When a Si atom (bonded to 4 O at 1.57 to 1.71 Å; 3.2 Å from the defect's centre; 2.0 Å into the amorphous SiO2 from the interface) at a Si dangling bond (backed by three C) (charge +1; 0.6 Å into the 4H-SiC from the interface) in a stack of SiO2 on 4H-SiC(1-100) is calculated with r2SCAN ΔSCF on HSE06 geometries (remark: atoms' shifts narrowly missed their lab check; one small model of the interface; the frozen core made Si's shifts 12% too large in test molecules; includes this model's interface dipole), the Si 2p core-level shift relative to the mean binding energy inside defect-free 4H-SiC is 3.27 eV.

When a Si atom (bonded to 2 O at 1.62 to 1.65 Å and 2 Si at 2.31 to 2.32 Å; bonded to the added O; 2.5 Å into the Si from the interface) at a regular Si-Si bond with added O (charge 0; 1.5 Å into the Si from the interface) in a stack of (001)Si/SiO2 structure (model no. 3) is calculated with r2SCAN ΔSCF on HSE06 geometries (remark: atoms' shifts narrowly missed their lab check; one small model of the interface; the frozen core made Si's shifts 12% too large in test molecules), the Si 2p CLS vs. the average BE inside defect-free Si is 1.51 eV.

We ran HSE06 ΔSCF on a Si atom (bonded to 1 F at 1.57 Å and 3 O at 1.61 to 1.67 Å; bonded to the added F; 1.4 Å into the amorphous SiO2 from the interface) at an O vacancy with added 2 F (charge 0; 0.1 Å into the amorphous SiO2 from the interface) in a stack of monoclinic HfO2(001)/amorphous SiO2 stack (remark: atoms' shifts narrowly missed their lab check; one small model of the interface; atoms move off their sites; the frozen core made Si's shifts 12% too large in test molecules) and found that its change in the same atom's Si 2p binding energy on introducing the defect is 0.82 eV.